At the HSE06+D3(BJ) level, monoclinic PtSeTe in C2/m, #12 shows a density of states within about 0.4 eV of the Fermi energy of 0.235 states/eV per atom. According to LDA, tetragonal NiCoY<sub>2</sub>B<sub>2</sub>N<sub>2</sub> in P-4m2, #115 has a density of states within about 0.4 eV of the Fermi energy of 0.323 states/eV per atom. According to HSE06, Zr10In3Bi3 in P-62m has a density of states within about 0.4 eV of the Fermi energy of 0.483 states/eV per atom. At the N12 level, hexagonal Cu<sub>3</sub>Au in P6<sub>3</sub>/mmc, #194 shows a density of states within about 0.4 eV of the Fermi energy of 0.305 states/eV per atom. At the PBEsol level, IrPb in Cmcm shows a density of states within about 0.4 eV of the Fermi energy of 0.598 states/eV per atom. At the HSE06+D3(BJ) level, Pt4S3Te5 in P3m1 shows a density of states within about 0.4 eV of the Fermi energy of 0.258 states/eV per atom. According to vdW-DF-cx, Hf replacing Zr (Hf<sub>Zr</sub>) (next to 3 C and 3 N) in trigonal TiZr<sub>2</sub>CN<sub>2</sub> in P3m1, #156 (sublattice concentration 1/8) has a density of states within about 0.4 eV of the Fermi energy of 0.328 states/eV per atom. At the r2SCAN level, a neutral native Au interstitial (Au<sub>i</sub>) in tetragonal AuPt<sub>3</sub>Ca<sub>2</sub>Ge<sub>4</sub> in P-4m2, #115 (cell size N<sub>atoms</sub> = 30) shows a density of states within about 0.4 eV of the Fermi energy of 0.386 states/eV per atom. According to mTASK, Zn replacing Cu (Zn<sub>Cu</sub>) in cubic Cu<sub>4</sub>AuU in F-43m, #216 (25% Zn-doped) (remark: not the ground state) has a density of states within about 0.4 eV of the Fermi energy of 0.553 states/eV per atom, a spin polarization P close to the Fermi level of 69.55 %, a net spin magnetisation per cell of 2.135 Bohr magnetons and a maximum site-projected spin moment of 2.255 Bohr magnetons. At the PBEsol level, a neutral Zr vacancy (V<sub>Zr</sub>) (site 1 of 2) in hexagonal InZr<sub>4</sub>C<sub>2</sub>S in P-6m2, #187 (cell size N<sub>atoms</sub> = 32) shows a density of states within about 0.4 eV of the Fermi energy of 0.331 states/eV per atom. At the PBEsol level, Y replacing Ti (Y<sub>Ti</sub>) in gamma-CuTi-type AgTi (sublattice concentration 1/16) shows a density of states within about 0.4 eV of the Fermi energy of 0.591 states/eV per atom. At the rMS-RPBEl level, tetragonal Ni<sub>3</sub>Si (trinickel silicide) in I4/mmm, #139 shows a density of states within about 0.4 eV of the Fermi energy of 0.944 states/eV per atom. According to PBEsol, N replacing O (N<sub>O</sub>) in cubic ZnSc<sub>3</sub>O in Pm-3m, #221 (sublattice concentration 1/7) has a density of states within about 0.4 eV of the Fermi energy of 0.500 states/eV per atom. According to optPBE-vdW, orthorhombic ordered Hf<sub>0.5</sub>Zr<sub>0.5</sub>NbSn in Fmm2, #42 has a density of states within about 0.4 eV of the Fermi energy of 0.631 states/eV per atom. At the PBEsol level, Hg replacing Au (Hg<sub>Au</sub>) in tetragonal GaAuPt<sub>6</sub> in P4/mmm, #123 (sublattice concentration 1/4) shows a density of states within about 0.4 eV of the Fermi energy of 0.847 states/eV per atom. At the BEEF-vdW level, orthorhombic Tl<sub>2</sub>GaHf in Fmmm, #69 shows a density of states within about 0.4 eV of the Fermi energy of 0.455 states/eV per atom. At the HSE06 level, orthorhombic Ge<sub>2</sub>Si<sub>2</sub>C in Imm2, #44 shows a density of states within about 0.4 eV of the Fermi energy of 0.044 states/eV per atom. According to r2SCAN+SOC, Ga replacing Ge (Ga<sub>Ge</sub>) in tetragonal Co<sub>2</sub>LuGe<sub>2</sub> in I4/mmm, #139 (sublattice concentration 1/10) has a density of states within about 0.4 eV of the Fermi energy of 0.519 states/eV per atom. At the PBEsol level, tetragonal Pt<sub>5</sub>Co<sub>4</sub> in I4/mmm, #139 shows a density of states within about 0.4 eV of the Fermi energy of 1.083 states/eV per atom, a spin polarization P close to the Fermi level of -40.50 % and a maximum site-projected spin moment of 1.922 Bohr magnetons. At the HSE06 level, hexagonal CuYSi in P6<sub>3</sub>/mmc, #194 shows a density of states within about 0.4 eV of the Fermi energy of 0.264 states/eV per atom. At the revTPSS level, Cd replacing Ca (Cd<sub>Ca</sub>) in tetragonal Zn<sub>2</sub>Ca<sub>2</sub>Sr in P4/mbm, #127 (25% Cd-doped) shows a density of states within about 0.4 eV of the Fermi energy of 0.699 states/eV per atom. According to HSE12, Ni replacing Ir (Ni<sub>Ir</sub>) (site 4 of 5) in tetragonal Ir<sub>12</sub>Fe<sub>3</sub>Mo in P4/mmm, #123 (8.33% Ni-doped) (remark: not the ground state) has a density of states within about 0.4 eV of the Fermi energy of 0.428 states/eV per atom, a spin polarization P close to the Fermi level of 19.41 %, a net spin magnetisation per cell of 13.63 Bohr magnetons and a maximum site-projected spin moment of 3.789 Bohr magnetons. According to WC, orthorhombic In<sub>3</sub>S<sub>4</sub> in Cmmm, #65 has a density of states within about 0.4 eV of the Fermi energy of 0.140 states/eV per atom. At the HSE06 level, delafossite AgYbO<sub>2</sub> shows a density of states within about 0.4 eV of the Fermi energy of 0.638 states/eV per atom. At the r2SCAN level, a neutral La vacancy (12-fold site) in La3PdIn11 in P4/mmm (30-atom cell) shows a density of states within about 0.4 eV of the Fermi energy of 0.465 states/eV per atom. At the GFN1-xTB (tight binding) level, tetragonal Ge<sub>6</sub>Si<sub>3</sub>C in I-4m2, #119 shows a density of states within about 0.4 eV of the Fermi energy of 0.089 states/eV per atom. At the PBEsol level, Sc substituting for Ta in TaCo2 in Fd-3m (1 in 8) shows a density of states within about 0.4 eV of the Fermi energy of 1.359 states/eV per atom, a spin polarization P close to the Fermi level of -13.44 % and a maximum site-projected spin moment of 0.394 Bohr magnetons. According to PBEsol, Y replacing Yb (Y<sub>Yb</sub>) (site 1 of 3) in hexagonal Au<sub>3</sub>Yb<sub>7</sub> in P6<sub>3</sub>mc, #186 (sublattice concentration 1/28) (remark: doubtful: two programs disagree under PBEsol) has a density of states within about 0.4 eV of the Fermi energy of 6.173 states/eV per atom. According to r2SCAN+SOC, monoclinic Y<sub>5</sub>SbSe<sub>4</sub> in C2/m, #12 has a density of states within about 0.4 eV of the Fermi energy of 0.473 states/eV per atom. According to r2SCAN+SOC, rhombohedral Re<sub>3</sub>TaS<sub>4</sub>Te<sub>4</sub> in R3m, #160 has a density of states within about 0.4 eV of the Fermi energy of 0.390 states/eV per atom. According to rev-vdW-DF2, tetragonal Sc<sub>2</sub>OS<sub>2</sub> in P4/nmm, #129 has a density of states within about 0.4 eV of the Fermi energy of 0.208 states/eV per atom. According to HSE06, In replacing Ga (In<sub>Ga</sub>) in orthorhombic AlGaCuHf in Pmmm, #47 (sublattice concentration 1/8) has a density of states within about 0.4 eV of the Fermi energy of 0.268 states/eV per atom.